According to r2SCAN+rVV10, the reaction O-H* + MoCl5 → O-MoCl4* + HCl (first ligand exchange) on α-cristobalite SiO2(101) with 4.9 single silanols per nm² (1.63 nm² cell) has a difference in zero-point energy between the transition state and the adsorbed state of -0.03 eV, a ZPE correction to the transition state energy, referenced to the separated reactants of 0.00 eV, a ZPE correction to the adsorption energy of the unreacted adsorbed state of 0.03 eV and a ΔZPE of reaction (separated reactants → separated products) of -0.12 eV.